Calculated properties

We ran B3PW91 on NaBaSb (space group P4/nmm) (with the lattice vectors of NaBaAs) and found that its calculated band gap is 1.11 eV.
When stannite CuMn2InSe4 (under biaxial strain of -0.75% in the (001) plane) is calculated with r2SCAN+rVV10, the volume is 24.2 Å³/atom.
We ran HISS on SrLiBi (space group I4_1md) and found that its mean electron effective mass is 0.11 m_e.
When HfRh2Ni (space group P4/mmm) is calculated with GGA-PBEsol, the lowest optical phonon at the zone centre (negative if imaginary) is 137.3 cm⁻¹.
When L12 TiPd3 (space group Pm-3m) (+3% uniaxial strain along [111]) is calculated with GGA-PBEsol, the lowest optical phonon at the zone centre (negative if imaginary) is 120.4 cm⁻¹.
We ran GGA-PBEsol on AgHgPTe4 (space group Pc) and found that its shear modulus (Hill average) is 15.58 GPa, its Young's modulus (Hill average) is 41.40 GPa, its Poisson's ratio (Hill average) is 0.329, its longitudinal speed of sound in a polycrystal is 2.972 km/s and its transverse speed of sound in a polycrystal is 1.501 km/s.
When Ti4CSb2N (space group P-3m1) is calculated with PET-OMAD-S (machine-learned potential), the shear modulus (Hill average) is 74.29 GPa, the Young's modulus (Hill average) is 191.3 GPa, the elastic constant C11 is 229.2 GPa, the elastic constant C12 is 108.1 GPa, the elastic constant C13 is 105.5 GPa and the elastic constant C33 is 254.3 GPa.
We ran r²SCAN on gallium arsenide (space group P6_3/mmc) and found that its formation energy is 0.00 eV/atom. Experiment gives GaAs (F-43m) a formation enthalpy of -17 kcal/mol (298 K).
We ran HSE on TiNbSnC (space group P-6m2) and found that its calculated band gap is 0.00 eV.
When InGa3Al2P6 (space group Pmm2) is calculated with r²SCAN, the formation energy is -0.56 eV/atom.
When enargite-type copper thiophosphate (under biaxial strain of +0.8% in the (001) plane) is calculated with GGA-PBEsol (remark: doubtful), the mean electronic relative permittivity is 10.28 and the long-wavelength refractive index (mean over directions) is 3.206.
We ran MACE-MPA-0 (machine-learned potential) on Mg3BeP2O (space group P4/mmm) and found that its volume is 16.5 Å³/atom.